DFT results

Task: estimate the PBE result for the (010) surface of CoNiGeSi (space group Pmc21) (17.2 Å film).
Answer: D(E) averaged from about 0.2 eV below to about 0.2 eV above EF 0.350 states/eV per atom

Task: estimate the PBEsol result for ordered Ga0.25Al0.75 (space group Cmmm, No. 65).
Answer: D(E) averaged from about 0.4 eV below to about 0.4 eV above EF 0.396 states/eV per atom